r2SCAN gives ZrTa3C4 (space group Cmmm) a ΔE<sub>f</sub> of -0.8 eV/atom. r2SCAN predicts that the (010) surface of Mg2InSbN4 (space group Pmn21) has a surface formation energy of 1.2 J m⁻². DD-RSH-CAM with spin-orbit coupling gives orthorhombic Mg<sub>2</sub>HgSeS<sub>2</sub> (space group Cmc2<sub>1</sub>) a computed DD-RSH-CAM minimum direct gap minus fundamental gap of 0.00 eV. r2SCAN gives triclinic GaS<sub>2</sub> (space group P-1) a ρ of 3.12 g/cm^3, an E<sub>hull</sub> (compound itself excluded from the hull) of 116 meV/atom and a cohesive energy (E<sub>coh</sub>) of 3.48 eV/atom. r2SCAN gives FeB2 (space group Pnma) a computed minimum direct band gap of 0.78 eV. the RPA on the rivals' mixture (on r²SCAN's orbitals) gives monoclinic CuBSeS (space group Cc) an energy relative to the competing phase assemblage in the random-phase approximation of -11 meV/atom. r2SCAN gives In2Mo3O12 (space group Pbcn) a computed Kane parameter E<sub>p</sub> for the transition across the lowest direct bandgap of 0.01 eV. r2SCAN predicts that inverse perovskite Sc<sub>3</sub>AlC has a fraction of the positive contribution to thermal expansion canceled by modes with negative Grüneisen parameters at 300 K (r2SCAN) of 0.00 % and a r2SCAN full-QHA average linear CTE at 300 K of 7.6 10⁻⁶/K. r2SCAN predicts that orthorhombic La<sub>3</sub>BiO<sub>7</sub> (space group Cmcm) has a volume per atom of 16 Å3/atom. r²SCANh predicts that Ti8O13 (space group R-3) has a net magnetization of 0.0 μB/atom. r²SCAN+U predicts that ZnAlCrO4 (space group P4122) has a ρ of 5.01 g/cm^3 and an E<sub>hull</sub> (compound itself excluded from the hull) of -1 meV/atom. r²SCAN+rVV10 gives ZnMnGa4Se8 (space group P-4) a largest atomic magnetic moment of 4.25 μ_B, a net magnetization of 0.00 T and an energy of the lowest non-ferromagnetic order relative to the ferromagnetic state of -8 meV per magnetic atom. r²SCAN+rVV10 gives a tetragonal AgCuInGaTe<sub>4</sub>(102) slab (space group I-4) a surface formation energy of 0.5 J m⁻². r2SCAN predicts that tetragonal MgAgIn<sub>2</sub> (space group P4/mmm) has a ρ of 7.03 g/cm^3, an E<sub>hull</sub> (compound itself excluded from the hull) of 49 meV/atom, a cohesive energy (E<sub>coh</sub>) of 2.42 eV/atom and a total density of states (TDOS) at E<sub>F</sub> of 0.34 per eV per atom. r2SCAN predicts that the (130) surface of FeCoB (space group Fmmm) has a workfunction of 4.8 eV. r2SCAN gives AgGaTeSe (space group I212121) a lattice thermal conductivity along the a axis at 300 K from the Boltzmann transport equation with r2SCAN of 0.69 W m-1 K-1, a lattice thermal cond. κ<sub>latt</sub> ∥ b (T = 300 K, r2SCAN, Boltzmann eq.) of 0.76 W m-1 K-1, a lattice contribution to the c-axis thermal conductivity at 300 K from Boltzmann transport theory at the r2SCAN level of 0.67 W m-1 K-1, a Λ<sub>50</sub> at 300 K (phonon BTE, r2SCAN) of 9.9 nm, a mean κ<sub>lat</sub> at 300 K with no phonon–isotope scattering (r2SCAN phonon BTE) of 0.71 W m-1 K-1 and a four-phonon contribution to the total scattering rate of heat-carrying phonons at 300 K (BTE, r2SCAN) of 31.0 %. ensemble Monte Carlo (on r²SCAN's valleys corrected by HSE06) gives Mg2ZnAs2 (space group P3m1) (remark: with couplings borrowed from higher states) a (v<sub>peak</sub> − v<sub>d</sub>(2E_peak))/v<sub>peak</sub> for electrons at 600 K of 20 %, a peak drift velocity v<sub>p</sub> of electrons at 600 K of 0.662 10⁷ cm/s, a field required for 90% of maximum electron velocity at 600 K of 75 kV/cm, a MC-simulated electron mobility μ<sub>n</sub> along the applied field at T = 600 K of 100 cm²/Vs, a threshold field E<sub>th</sub> for peak electron velocity at 600 K of 110 kV/cm and an average energy per electron at 600 K in an electric field of 100 kV/cm of 0.230 eV. r²SCAN+rVV10 predicts that tetragonal Sc<sub>2</sub>TiCo<sub>5</sub>B<sub>2</sub> (space group P4/mbm) has a volume per atom of 11 Å3/atom. r2SCAN gives orthorhombic Ca<sub>2</sub>Ni<sub>4</sub>In<sub>3</sub> (space group Cmce) a volume per atom of 18 Å3/atom. r2SCAN predicts that monoclinic Cu<sub>2</sub>MgSiTeS<sub>3</sub> (space group Cm) has a G of 29 GPa and a Young's modulus of 76 GPa. HSE06 gives monoclinic SrGa<sub>4</sub>O<sub>7</sub> (space group C2/c) a computed minimum direct band gap of 4.36 eV. r²SCAN+rVV10 gives the (001) surface of Hg8In (space group C2/m) a surface formation energy of 0.5 J m⁻². phonons at Γ and the response to a field (r²SCAN+rVV10) predicts that monoclinic germanium ditelluride (GeTe<sub>2</sub>) (space group P2<sub>1</sub>/c) (temperature: 900, bands: hse06, carriers: holes, doping: 19) has a static dielectric constant ε<sub>s</sub> (AMSET input) of 17.5 and an effective polar-optical-phonon (POP) energy of 6 meV. r2SCAN gives cubic CuInAl<sub>4</sub>S<sub>8</sub> (space group F-43m) a ρ of 3.49 g/cm^3, an E<sub>hull</sub> (compound itself excluded from the hull) of -2 meV/atom and a cohesive energy (E<sub>coh</sub>) of 4.26 eV/atom. r2SCAN gives orthorhombic Mo<sub>3</sub>Al<sub>2</sub>Si<sub>4</sub> (space group C222) a B<sub>0</sub> of 198 GPa. r2SCAN gives tetragonal LiSc<sub>3</sub>O<sub>4</sub> (space group I4/mmm) (spin-orbit: if heavy) a lowest principal value of ρ<sub>e</sub>-ph at 300 K from r2SCAN with any correction for spin-orbit interaction of 15.35 μΩ-cm, a ratio of worst-direction to best-direction resistivity in r2SCAN, after any SOC correction of 1.85, a r2SCAN Ziman electron-phonon resistivity at 77 K, SOC-corrected where applicable of 0.82 μΩ-cm, a phonon-limited TCR at 300 K (r2SCAN, including any SOC correction) of 0.460 % per K, an electron momentum relaxation time at 300 K (Drude model) of 10.4 fs and a r2SCAN plasma frequency of 5.09 eV. optB86b-vdW gives orthorhombic Li<sub>2</sub>TaN<sub>2</sub>F (space group Pmmn) a ΔE<sub>f</sub> of -1.8 eV/atom. r2SCAN gives olivine-type Mg2SiS4 (space group Pnma) a net magnetization of 0.0 μB/atom. r2SCAN gives tetragonal LaZnSbO (space group P4/nmm) a ΔE<sub>f</sub> of -1.9 eV/atom. HSE06 gives orthorhombic MgCd<sub>3</sub>S<sub>4</sub> (space group Pmn2<sub>1</sub>) a computed bandgap of 2.8 eV. r2SCAN gives hexagonal YZnGa (space group P6<sub>3</sub>/mmc) a G of 62 GPa and a Young's modulus of 147 GPa. r2SCAN gives a bcc elemental chromium(310) slab a workfunction of 3.7 eV. When Cr (Im-3m) is measured, the work function is 4.6 eV (clean surface).